DFT results

formula; symmetry; functional; perceptual lightness L*; a*; CIELAB yellow-blue coordinate b*; CIE 1976 a,b chroma
Ca6Zn5In; Cmmm, orthorhombic; r²SCAN; 78; -4; -5; 6
BiPd6O8; Fm-3m, cubic; r²SCAN; 62; 4; -5; 7
IrAsO4; I41md; r²SCAN; 53; 0.00; -2; 2
Zr6FeZn2; P-62m, hexagonal; r²SCAN; 79; 0.00; 0.00; 0.00
Mg2Pt; Pnma, orthorhombic; r²SCAN; 88; -2; 11; 11
La8RuSn2; C2/m, monoclinic; r²SCAN; 79; 0.00; 1; 1
BaAu9In2; R-3m, rhombohedral; r²SCAN; 80; -1; 2; 2
Nb2NiRh3; Cmmm; r²SCAN; 83; 0.00; 0.00; 0.00
Ba4SrIn5Sn; P-6m2; r²SCAN; 78; 2; 3; 3
SrNi2IrGa4; R-3m; r²SCAN; 76; 3; 7; 8
MgHfZr2; R3m, rhombohedral; r²SCAN; 82; 1; 7; 7
Ca2NiZn3Ga4; P-4m2, tetragonal; r²SCAN; 81; 7; 6; 9